crystal  system  functional  remark  result
CH2C(O)CHC(C)O* → CH2C(O)CHCO* + C* on Rh(100)  -  harmonic transition-state theory on RPBE//rev-vdW-DF2  -  log10 of the forward rate constant in s⁻¹ (200 °C) 3.0; log10 of the forward rate constant in s⁻¹ (300 °C) 4.8; log10 of the forward rate constant in s⁻¹ (400 °C) 6.1; log10 of the backward rate constant in s⁻¹ (300 °C, per site at unit coverages) -0.7
elementary step N2H4(ad) → NH2NH(ad) + H(ad) on acac-modified Ir(111) (ligand density 1.9 nm⁻²)  1.61 nm² cell, acac: acetylacetonate  harmonic transition-state theory on rev-vdW-DF2  this method missed its lab check on clean surfaces' barriers  log10 of the forward rate constant in s⁻¹ (200 °C) 6.7; log10 of the forward rate constant in s⁻¹ (300 °C) 7.6; log10 of the forward rate constant in s⁻¹ (400 °C) 8.2; log10 of the backward rate constant in s⁻¹ (300 °C, per site at unit coverages) 6.9
reaction Ru(cymene)(chd)* → Ru(cyclo[C(C(CH3)2)CHCHC(CH3)CHCH])(chd)* + H* on Ru(0001) precovered with 5.0 O per nm²  1.59 nm² cell, chd: 1,3-cyclohexadiene, cymene: p-cymene  harmonic transition-state theory on optB88-vdW//rev-vdW-DF2  the same calculation in rev-vdW-DF2 missed its lab check on clean surfaces' barriers; may be too fast, as any rise to the separated fragments isn't counted  log10 of the forward rate constant in s⁻¹ (200 °C) 5.4; log10 of the forward rate constant in s⁻¹ (300 °C) 6.7; log10 of the forward rate constant in s⁻¹ (400 °C) 7.6
Si2H6* → 2 SiH3* on Cl-precovered Mo(321) (7.2 Cl/nm²)  lateral cell area: 1.11 nm²  harmonic transition-state theory on RPBE//rev-vdW-DF2  the layer rearranges into a higher form than its reference, and a lower one may exist; an adsorbed state may be short-lived; it may split as it lands; only an estimate, as no saddle converged; the reactant is unbound in this method, so this means little  log10 of the forward rate constant in s⁻¹ (200 °C) 10.2; log10 of the forward rate constant in s⁻¹ (300 °C) 10.6; log10 of the forward rate constant in s⁻¹ (400 °C) 10.9